1. Ge3Pb5 [Fmm2, orthorhombic]: DFT (PBEsol) E_f 0.30 eV/atom